First-principles data

Crystal	Space group	System	Theory	Defect formation enthalpy ΔHf [eV]
orthorhombic PbSnSeTe	Pmm2, no. 25	V_Sn^{0} center (next to 4 Se and 2 Te), 32-atom supercell, referenced to the pure elements	MACE-MPA-0 (machine-learned potential)	0.76